Computed values

Calculations on Sr₂HfTiO₆ [Amm2, #38] with SevenNet-0 (machine-learned potential) yield a lowest Γ-point phonon frequency excluding acoustic modes (imaginary reported as negative) of 69.00 cm⁻¹.